DFT results

| formula | system | functional | remark | result |
|---|---|---|---|---|
| clean (110) surface of GaAs | C atom (bonded to H and 2 C) of intact adsorbed acetylacetone (enol), coverage 0.74 per nm² | r²SCAN ΔSCF on r²SCAN+rVV10 geometries | its lab check passed, but had no case like this; less sure, as electrons probably drifted into a level that the hole pulls down | C 1s core-electron binding energy (CEBE) from the adsorbate-free substrate's vacuum level on a scale anchored to one measured line 290.05 eV |
| bare Cu(111) | C atom (in C4H13AlN; bonded to 3 H and C) of reacted AlH3(NEtMe2) (split into C4H13AlN (on Cu) and H (on Cu)), coverage 1.14 per nm² | r²SCAN ΔSCF on r²SCAN+rVV10 geometries | its lab check passed, but had no case like this; other products may be lower; the hole is probably overscreened in this small cell | C 1s BE (vs. EF, one-point calibration to experiment) 285.44 eV |
| a-SiO₂ functionalized with OH at 4.1 groups/nm² | C atom (in C6H16NSi; bonded to 2 H, N and C; one of 2 alike) of the adsorbed product of the step O-H* + SiMe3(NEt2) → O-SiMe2(NEt2)* + CH4, coverage 0.69 per nm² | PBEsol ΔSCF on r²SCAN+rVV10 geometries | its lab check passed, but had no case like this; one small patch, and a learned potential made the glass; the surface is metastable, as it has a lower form; the product may have lower forms | C 1s core-electron binding energy (CEBE) from the adsorbate-free substrate's vacuum level on a scale anchored to one measured line 291.03 eV |
| gaseous tris(ethylcyclopentadienyl)yttrium (Y(EtCp)3) | C atom (bonded to 3 C and Y; one of 3 alike), isolated molecule | r²SCAN ΔSCF on r²SCAN+rVV10 geometries | its lab check passed, but lacked some of these elements | C 1s CEBE (vs. vacuum, calibrated to one measured line) 289.53 eV; C 1s binding energy shift relative to C bonded to 4 H in gas-phase CH₄ -1.31 eV; initial-state term of ΔEB(C 1s) relative to C attached to 4 H in CH₄ gas 0.59 eV; screening contribution to the C 1s binding energy shift with respect to C bound to 4 H atoms in gaseous CH₄ -1.90 eV |
| a-Al₂O₃ functionalized with OH at 7.2 groups/nm² | C atom (in a molecule with no bond to the surface; bonded to H and 2 C; one of 2 alike) of intact adsorbed pyrrole, coverage 0.90 per nm² | HSE06 ΔSCF on r²SCAN+rVV10 geometries | one small patch, and a learned potential made the glass; the surface is metastable, as it has a lower form; a bond of the surface opens | C 1s core-electron binding energy (CEBE) from the adsorbate-free substrate's vacuum level on a scale anchored to one measured line 289.16 eV |
| NH₂/NH-terminated a-Si₃N₄ (4.3 NH₂ nm⁻², 4.3 NH nm⁻²) | C atom (bonded to H, O and 2 C) of intact adsorbed AlMe2(OiPr), coverage 0.86 per nm² | r²SCAN ΔSCF on r²SCAN+rVV10 geometries | its lab check passed, but had no case like this; one small patch, and a learned potential made the glass; the surface is metastable, as it has a lower form | C 1s core-electron binding energy (CEBE) from the adsorbate-free substrate's vacuum level on a scale anchored to one measured line 290.18 eV |
| heterostructure of Al₂O₃ on 4H-SiC with (0001) substrate orientation | mean line of the regular C atoms inside the 4H-SiC in a stack | r²SCAN ΔSCF on HSE06 geometries | one small model of the interface | XPS binding energy of C 1s with respect to the valence band edge of 4H-SiC, calibrated to a single experimental line 281.82 eV |
| hydroxylated monoclinic HfO2(-111), with 2.3 terminal OH and 2.3 bridging OH per nm² | C atom (bonded to 3 H and N; one of 3 alike) of intact adsorbed NMe3, coverage 0.76 per nm² | HSE06 ΔSCF on r²SCAN+rVV10 geometries | its lab check passed, but had no case like this | C 1s core-electron binding energy (CEBE) from the adsorbate-free substrate's vacuum level on a scale anchored to one measured line 290.56 eV |
| clean (100) surface of TiN | C atom (in C4F6; bonded to 2 F and 2 C; one of 2 alike) of reacted octafluorocyclobutane (split into C4F6 (on Ti) and 2 × F (on Ti)), coverage 0.86 per nm² | PBEsol ΔSCF on r²SCAN+rVV10 geometries | its lab check passed, but had no case like this; other products may be lower | C 1s BE (vs. EF, one-point calibration to experiment) 290.86 eV |
| bare, unpassivated amorphous InGaZnO₄ | C atom (bonded to H and 2 C; one of 6 alike) of intact adsorbed MgCp2, coverage 0.86 per nm² | PBEsol ΔSCF on r²SCAN+rVV10 geometries | its lab check passed, but had no case like this; one small patch, and a learned potential made the glass; partly dissociated, with a bond stretched by over 18%; at best metastable, as a reacted form is lower | C 1s core-electron binding energy (CEBE) from the adsorbate-free substrate's vacuum level on a scale anchored to one measured line 289.58 eV |
| clean monoclinic ZrO₂(-111) surface | C atom (bonded to 2 H, O and C) of intact adsorbed EtOH, coverage 0.75 per nm² | HSE06 ΔSCF on r²SCAN+rVV10 geometries | its lab check passed, but had no case like this | C 1s core-electron binding energy (CEBE) from the adsorbate-free substrate's vacuum level on a scale anchored to one measured line 291.88 eV |
| AlN(0001) with its top Al layer fully capped by NH₂ and NH₃ in a 3:1 ratio | C atom (in C4HF5; bonded to H and 2 C) of reacted hexafluorobutadiene (split into C4HF5 (with H from the slab, on N) and F (with no bond to the surface)), coverage 1.00 per nm² | r²SCAN ΔSCF on r²SCAN+rVV10 geometries | its lab check passed, but had no case like this; the slab has an unscreened polarization field; the slab's own field lowers the top's lines by roughly 0.55 eV against the substrate's; other products may be lower | C 1s core-electron binding energy (CEBE) from the adsorbate-free substrate's vacuum level on a scale anchored to one measured line 288.77 eV |
| Ir(111) surface with a 1/4 ML (2×2) oxygen overlayer in fcc hollow sites | C atom (in C9H15Pt; bonded to 3 H and Pt; 5.4 Å above the adsorbate-free surface's top heavy atom) of the adsorbed product of the step Pt(MeCp)Me3 → C9H15Pt* + H* (Pt(MeCp)Me3 dissociates at a C-H bond of the ring's methyl), coverage 0.98 per nm² | PBEsol ΔSCF on r²SCAN+rVV10 geometries | its lab check passed, but had no case like this; the product may have lower forms; a charge-transfer final state, so the main line may lie higher | C 1s BE (vs. EF, one-point calibration to experiment) 284.15 eV |
| bare Ru(0001) | C atom (in C13H17HfO; bonded to 3 H and C; C-C 1.49 Å) of reacted Hf(MeCp)2Me(OMe) (split into C13H17HfO (on Ru) and CH3 (on Ru)), coverage 0.63 per nm² | r²SCAN ΔSCF on r²SCAN+rVV10 geometries | its lab check passed, but had no case like this; other products may be lower | C 1s BE (vs. EF, one-point calibration to experiment) 284.95 eV |
| gaseous tetramethylgermane (GeMe4) | C atom (bonded to 3 H and Ge; one of 4 alike), isolated molecule | r²SCAN ΔSCF on r²SCAN+rVV10 geometries | - | C 1s CEBE (vs. vacuum, calibrated to one measured line) 289.75 eV; C 1s binding energy shift relative to C bonded to 4 H in gas-phase CH₄ -1.09 eV; initial-state term of ΔEB(C 1s) relative to C attached to 4 H in CH₄ gas -0.01 eV; screening contribution to the C 1s binding energy shift with respect to C bound to 4 H atoms in gaseous CH₄ -1.08 eV |
| O-covered Mo(110) (0.50 ML, threefold sites, 2×1) | C atom (in C4H10Al; bonded to 3 H and C; one of 2 alike) of reacted AlEt3 (split into C4H10Al (on O) and C2H5 (on Mo)), coverage 0.89 per nm² | RPBE ΔSCF on r²SCAN+rVV10 geometries | its lab check passed, but had no case like this; other products may be lower | C 1s BE (vs. EF, one-point calibration to experiment) 284.29 eV |
| gaseous trimethoxy(phenyl)silane (SiPh(OMe)3) | C atom (bonded to H and 2 C; C-C 1.39 Å; the lower in binding energy of 2 such; one of 2 alike), isolated molecule | r²SCAN ΔSCF on r²SCAN+rVV10 geometries | - | C 1s CEBE (vs. vacuum, calibrated to one measured line) 290.14 eV; C 1s binding energy shift relative to C bonded to 4 H in gas-phase CH₄ -0.70 eV; initial-state term of ΔEB(C 1s) relative to C attached to 4 H in CH₄ gas 0.75 eV; screening contribution to the C 1s binding energy shift with respect to C bound to 4 H atoms in gaseous CH₄ -1.45 eV |
| bare Si(100), with buckled dimers (p(2×2)) | C atom (bonded to 3 H and N; one of 2 alike) of intact adsorbed SiMe3(NMe2), coverage 0.85 per nm² | r²SCAN ΔSCF on r²SCAN+rVV10 geometries | its lab check passed, but had no case like this | C 1s core-electron binding energy (CEBE) from the adsorbate-free substrate's vacuum level on a scale anchored to one measured line 291.13 eV |
| clean (100) surface of MgO | C atom (bonded to 3 H and Si; one of 3 alike) of intact adsorbed SiMe3Cl, coverage 0.71 per nm² | HSE06 ΔSCF on r²SCAN+rVV10 geometries | its lab check passed, but had no case like this; at best metastable, as a reacted form is lower | C 1s core-electron binding energy (CEBE) from the adsorbate-free substrate's vacuum level on a scale anchored to one measured line 289.44 eV |
| clean C54-TiSi₂(001) | C atom (bonded to O and W, and to Ti of the surface) of intact adsorbed W(CO)6, coverage 0.64 per nm² | RPBE ΔSCF on r²SCAN+rVV10 geometries | its lab check passed, but had no case like this; the thin slab distorts; the surface is metastable, as it has a lower form; at best metastable, as a reacted form is lower | C 1s BE (vs. EF, one-point calibration to experiment) 285.43 eV |
| bare cubic TaN(100), distorted | C atom (in C3H9Si; bonded to 3 H and Si; C-Si 1.89 Å; one of 2 alike) of reacted SiMe3(NHSiMe3) (split into C3H10NSi (on Ta) and C3H9Si (on Ta)), coverage 0.65 per nm² | r²SCAN ΔSCF on r²SCAN+rVV10 geometries | its lab check passed, but had no case like this; the thin slab distorts; the surface is metastable, as it has a lower form; the slab is probably too thin, so it may be 0.4 eV off; other products may be lower | C 1s BE (vs. EF, one-point calibration to experiment) 284.45 eV |
| W(110) (clean surface) | C atom (in C8H13Pt; bonded to 3 H and Pt) of reacted Pt(MeCp)Me3 (split into C8H13Pt (on W) and CH3 (on W)), coverage 0.88 per nm² | r²SCAN ΔSCF on r²SCAN+rVV10 geometries | its lab check passed, but had no case like this; other products may be lower | C 1s BE (vs. EF, one-point calibration to experiment) 283.24 eV |
| Ta(110) (clean surface) | C atom (in C2H5S; bonded to 3 H and C) of reacted EtSH (split into C2H5S (on Ta) and H (on Ta)), coverage 0.81 per nm² | PBEsol ΔSCF on r²SCAN+rVV10 geometries | its lab check passed, but had no case like this; other products may be lower | C 1s BE (vs. EF, one-point calibration to experiment) 285.10 eV |
| clean (110) surface of RuAl | C atom (bonded to H, 2 C and Zr; one of 5 alike) of intact adsorbed ZrCp(NMe2)3, coverage 1.00 per nm² | r²SCAN ΔSCF on r²SCAN+rVV10 geometries | its lab check passed, but had no case like this; the hole is probably overscreened in this small cell; a charge-transfer final state, so the main line may lie higher | C 1s BE (vs. EF, one-point calibration to experiment) 284.97 eV |